Formula & Symmetry & Case & Functional & Remark & Result \\
\hline
the 180° domain wall on (11-20) in wurtzite Al0.500Mg0.250Ti0.250N & - & the armchair inversion boundary, one random arrangement of 240 sites & LDA on r2SCAN+rVV10 geometries & not checked against measurements & wall energy 206 mJ/m²; mean barrier for the wall to move one step, held flat 145 mJ/m² \\
reaction HMe-amd* → Me-amd* + H* on Si-terminated CoSi2(111) & - & HMe-amd: N,N'-dimethylacetamidine, Me-amd: N,N'-dimethylacetamidinate & rev-vdW-DF2 & not checked against measurements & reaction energy (each species adsorbed separately) -0.36 eV \\
single gas-phase pair of neutral Sr and Pd atoms & - & lowest electronic state found, classical scattering by the repulsive part of the potential, by centre-of-mass energy & scalar-relativistic MP2 & not checked against measurements & momentum-transfer cross section (at 100 eV) 4.61 Å²; momentum-transfer cross section (at 300 eV) 3.03 Å² \\
YPd & Cmcm & - & r2SCAN & not checked against measurements & electron-phonon coupling constant λ 0.290; transport electron-phonon coupling constant λ_tr (along a) 0.296; transport electron-phonon coupling constant λ_tr (along b) 0.302; transport electron-phonon coupling constant λ_tr (along c) 0.300; logarithmic average phonon energy ω_log 11.0 meV \\
cubic Ir & Fm-3m, cubic & Si substituting for Ir at an intrinsic stacking fault (ISF) on (111) & RPBE on r2SCAN geometries & not checked against measurements & segregation energy (on the site nearest the fault plane, negative if bound) -0.233 eV \\
SiO2 (amorphous, Si:OH = 6:1, model formula Si36O75H6) & - & reaction Si-O + HF → Si-F + H-O of one molecule with one Si-O bond, at one 1.62 Å bond picked for a low product, with the attacked Si bonded to 4 O, and the leaving O to 2 Si at an angle of 138° to the bond, at the transition state & r2SCAN+rVV10 & the glass is a bond-switching model & imaginary wavenumber with the rest of the glass held still 384 cm-1; distance from the attacked Si to the leaving O 1.81 Å; distance from the attacked Si to the molecule's F 2.00 Å; distance from the molecule's F to the transferred H 1.13 Å; distance from the leaving O to the transferred H 1.23 Å \\
splitting of Si(OSiH3)2(OH)-OSiH3 (model cluster for SiO2) at its Si–O bond by aqueous HF with two etchant molecules taking part & - & 3 further explicit waters, etchant at 1 mol/L, its parts already together, associative path & r2SCAN-D4/SMD//B3LYP-D4 & this method missed its lab check & Gibbs energy of the reactant complex relative to the separated reactants (25 °C) 23.4 kJ/mol; Gibbs energy of the first transition state relative to the separated reactants (Si-F forms, 25 °C) 58.0 kJ/mol; Gibbs energy of the first intermediate relative to the separated reactants (adduct, 25 °C) 43.2 kJ/mol; Gibbs energy of the second intermediate relative to the separated reactants (adduct, 25 °C) 45.2 kJ/mol; Gibbs energy of the product complex relative to the separated reactants (25 °C) 18.6 kJ/mol \\
H-terminated Si(100)-(2×1) (one H per dimer atom) after addition of 0.8 HCl per nm² & - & recoil ejection of SiH2 from the surface, kick along the outward normal to the group SiH2 as a whole, which has 2 Si-Si bonds to the surface and whose Si lies 1.78 Å below the highest atom, 1.18 nm² cell at 0 K & r2SCAN molecular dynamics & this method missed its lab check on differences between elements' cohesive energies; the threshold for a recoil of one of its atoms alone could be quite different & threshold recoil energy 6.27 eV; ratio of the threshold recoil energy to the frozen-atom removal energy 1.23 \\
the gas-phase dissociation GeF4(OH2)⁻ (in loosely held pieces) → GeF3(OH2) + F⁻ & - & - & ωB97M-V//ωB97X-D3(BJ) & not checked against measurements & dissociation energy at 0 K 3.47 eV \\
gas-phase dissociative ionization e⁻ + BMe(NMe3) → BMe + NMe3⁺ + 2 e⁻ & - & - & B2GP-PLYP-D3(BJ)//ωB97X-D3(BJ) & not checked against measurements & thermochemical threshold energy at 0 K 8.25 eV \\
substitutional Mn on the Ni site at the Σ3 (111)[1-10] symmetric tilt grain boundary of CsCl-type NiAl & - & substituting for Ni 1.2 Å from the boundary plane, one solute atom per 0.57 nm² & r2SCAN & not checked against measurements & segregation energy from a substitutional site in bulk NiAl (negative if bound) 0.02 eV \\
AlMe2Cl adsorbed on bare Cu(100) & - & coverage 0.99 per nm², intact & rev-vdW-DF2 & the same calculation in r2SCAN+rVV10 missed its lab check & adsorption energy (against half a free [AlMe2Cl]2 molecule) -0.51 eV \\
a-InGaZnO (In:Ga:Zn = 1:3:2) & - & O atom (bonded to 1 In, 2 Ga and 1 Zn; 2.60 Å from the defect) at an O vacancy (charge +2; the missing O was bonded to 1 In, 1 Ga and 1 Zn; nearest metals Zn at 1.7 Å, Ga at 2.0 Å, In at 2.3 Å, Ga at 2.6 Å and Ga at 2.8 Å) & HSE06 on r2SCAN geometries & such values missed their lab check; a learned potential made the glass & quadrupole coupling C_Q of ¹⁷O 5.09 MHz \\
bare RuAl(110) surface & - & Cl atom (bonded to Al and 2 Ru of the surface) of reacted SiH2Cl2 (split into ClSi (on Ru), 2 × H (on Ru) and Cl (on Al and Ru)), coverage 1.00 per nm² & r2SCAN ΔSCF on r2SCAN+rVV10 geometries & not checked against measurements; other products may be lower & core-level Cl 2p3/2 binding-energy shift (relative to Cl bonded to Si in gaseous SiH2Cl2, after adding the adsorbate-free surface's work function) -2.87 eV; initial-state part of the Cl 2p3/2 shift (relative to Cl bonded to Si in gaseous SiH2Cl2, after adding the adsorbate-free surface's work function) 0.59 eV; final-state (screening) part of the Cl 2p3/2 shift (relative to Cl bonded to Si in gaseous SiH2Cl2, after adding the adsorbate-free surface's work function) -3.46 eV \\
amorphous InGaZnO4 (cooled at 270 K/ps) & - & O atom (bonded to 1 In, 2 Ga and 1 Zn; 3.43 Å from the defect) at interstitial H (charge +1; as a hydroxyl; nearest metals Ga at 2.3 Å, In at 2.5 Å, Ga at 2.5 Å, Zn at 2.6 Å and Ga at 2.7 Å) & HSE06 on r2SCAN geometries & such values missed their lab check; a learned potential made the glass & quadrupole coupling C_Q of ¹⁷O 2.98 MHz \\
an O vacancy with added F near the interface of amorphous HfO2 on amorphous InGa3Zn2O8 & - & 0.7 Å into the amorphous InGa3Zn2O8 from interface 1 & r2SCAN & one site in one model; shallow levels aren't counted & stable charge across the gap of amorphous InGa3Zn2O8 1 e \\
c-BAs & - & point defect Sb_B, charge +1, 1 unpaired electron, no free-carrier scattering, 1e20 defects/cm³ & PBEsol (partly with r2SCAN force constants) + T-matrix and Boltzmann transport & the same calculation in r2SCAN missed its lab check on dopants that give free carriers; leaves out scattering by the defect's spin or reorientation; from a small supercell, whose images affect the defect strongly & lattice thermal conductivity at 300 K (with only the defect's mass change) 146 W/(m K); lattice thermal conductivity at 300 K (with only the defect's force-constant change) 142 W/(m K) \\
a-InGaZnO (In:Ga:Zn = 3:1:1) & - & In atom (bonded to 5 O; 3.87 Å from the defect) at an O vacancy (charge +2; the missing O was bonded to 2 In and 2 Zn; nearest metals In at 2.0 Å, Zn at 2.3 Å, Zn at 2.3 Å, In at 3.0 Å and Zn at 3.4 Å) & HSE06 on r2SCAN geometries & such values missed their lab check, which had only other elements; a learned potential made the glass; includes a lasting rearrangement of the glass & quadrupole coupling C_Q of ¹¹⁵In -268 MHz \\
cluster of 2 rhodium atoms on the (0001) face of α-Al2O3 fluorinated with 15.3 bridging fluorine atoms per square nanometer & - & unreacted with the surface & rev-vdW-DF2 & the same calculation in r2SCAN+rVV10 missed its lab check; the flat form isn't level & energy of the heaped or upright form less the flat-lying form -0.02 eV \\
monoclinic HfO2 & P21/c & Si on Hf's site next to interstitial H, charge 0, spin 1/2, about C1 symmetry, nucleus: O with 1 Si at 1.67 Å and 2 Hf at 2.13 to 2.18 Å, 1.67 Å from the atom with the most spin & HSE06 & this charge is never the stable one & isotropic ¹⁷O hyperfine coupling a -56.7 MHz; axial ¹⁷O hyperfine coupling b (A∥ = a + 2b) -13.0 MHz; quadrupole coupling eQVzz/h of ¹⁷O -3.03 MHz; field-gradient asymmetry η 0.65; net spin on the atom (in its Voronoi cell) 0.074 electrons; net s spin on the atom (in its PAW sphere) 0.007 electrons \\
elementary step CH3NC* → CH2NC* + H* at the Al/Ir-terminated (110) surface of IrAl & - & - & RPBE//rev-vdW-DF2 & - & activation barrier from the adsorbed reactant 1.46 eV \\
gas-phase electron–CrO2Cl2 collision process yielding the CrOCl2⁺ fragment ion, a neutral O atom and 2 free electrons & - & - & ωB97M-V//ωB97X-D3(BJ) & not checked against measurements; unsure, as CCSD(T) disagrees; the double hybrid and the other functionals disagree & thermochemical threshold energy at 0 K 14.07 eV \\
Al-site Mn at the symmetric tilt grain boundary with (101) boundary plane and [010] tilt axis in θ-CuAl2 & - & substituting on the most compressed Al site, one solute atom per 0.92 nm² & r2SCAN & not checked against measurements; a lower structure of the clean boundary exists & segregation energy from a substitutional site in bulk CuAl2 (negative if bound) 0.09 eV \\
TiI adsorbed on C54-TiSi2(111) with Si termination & - & - & rev-vdW-DF2 & - & net Bader charge on the adsorbate 0.69 e; work function change on adsorption (one adsorbate per 1.36 nm²) 0.32 eV; highest harmonic wavenumber of the adsorbate 309 cm-1 \\
amorphous Si3N4 with 4.3 NH2 and 4.3 NH per nm² & - & reaction [C4H7O2]* + HfCl4 → Cl* + [C4H7O2]HfCl3 at a full inhibitor layer of butanoic acid (bound by nPrCOOH + NH2* → C4H7O2* + NH3; 4.3 per nm²), 1.16 nm² cell, gas at 10 Pa & transition-state theory on HSE06-D3(BJ)//r2SCAN+rVV10 & not checked against measurements; a higher saddle may lie on the way; an unconfirmed saddle; its edge-sharing tetrahedra may be unusually reactive; one patch of a glass that a learned potential made; the separated products may be too high; the slab has a lower form; with estimated vibrations & log10 of the net rate per site in s⁻¹, ignoring competing reactions (150 °C) -24.8; log10 of the net rate per site in s⁻¹, ignoring competing reactions (250 °C) -19.4; log10 of the net rate per site in s⁻¹, ignoring competing reactions (350 °C) -16.6 \\
single gas-phase pair of neutral Xe and Tl atoms & - & lowest electronic state found & scalar-relativistic r2SCAN & - & energy of the next electron configuration found above the lowest (1 Å apart) 0.28 eV; energy of the next electron configuration found above the lowest (1.1 Å apart) 0.75 eV; energy of the next electron configuration found above the lowest (3 Å apart) 0.95 eV; energy of the next electron configuration found above the lowest (3.25 Å apart) 0.64 eV; energy of the next electron configuration found above the lowest (3.5 Å apart) 0.42 eV \\
a-InGaZnO (In:Ga:Zn = 3:1:2) & - & Zn atom (bonded to 5 O; 3.13 Å from the defect) at interstitial H (charge -1; as a hydroxyl; nearest metals Ga at 2.3 Å, In at 2.7 Å, In at 2.7 Å, Zn at 3.1 Å and In at 3.2 Å) & r2SCAN & not checked against measurements; a learned potential made the glass; metals trap two of the electrons, and in HSE06 such forms are almost never as stable as charge +1; includes a lasting rearrangement of the glass; without the cell's charged background, about 0.2 eV higher per unit of positive charge; with the core hole its sign may differ & initial-state Zn 1s binding-energy shift (relative to its element's mean in the defect-free film) -0.15 eV; initial-state Zn 1s binding-energy shift (relative to the same atom without the defect) -0.07 eV \\
gas-phase elimination of atomic iodine from CHF2I⁺ yielding CHF2⁺ & - & - & ωB97M-V//ωB97X-D3(BJ) & not checked against measurements & dissociation energy at 0 K 0.94 eV \\
Te-doped InP (F-43m, 6.25% of P sites substituted, 1.2×10²¹ cm⁻³) & - & periodic array of neutral dopants, at the undoped r2SCAN+rVV10 lattice, site symmetry -43m & r2SCAN & not checked against measurements & mean nearest-neighbor distance of Te 2.845 Å; displacement of Te from the lattice site 0.00 Å; mean nearest-neighbor distance of the replaced atom in the undoped host 2.549 Å \\
hydroxylated bixbyite-type In2O3(111) (3.4 bridging OH nm⁻²) & - & band of the O-H stretch of OH bonded to three In (one mode per cell) at the reacting site before the step O-H* + MoO2Cl2 → O-MoO2Cl* + HCl, 1.8 nm² cell & PBEsol & such values missed their lab check in r2SCAN+rVV10 & harmonic wavenumber 3686 cm-1 \\
wurtzite AlN with Ca on 8.33% of the cation sites and Hf on 8.33% of the cation sites & - & (0001) film at +1% biaxial strain, one quasi-random Al40Ca4Hf4N48 cell & LDA & the same calculation in r2SCAN+rVV10 missed its lab check & optical permittivity perpendicular to c 4.96; optical permittivity along c 5.22 \\
dissociation of adsorbed AlBrI3 into AlI3* and Br* on Al-terminated Al3Ta(110) & - & - & RPBE//rev-vdW-DF2 & a bond is so stretched that an adsorbate may be little more than its pieces & activation barrier from the adsorbed reactant 0.03 eV \\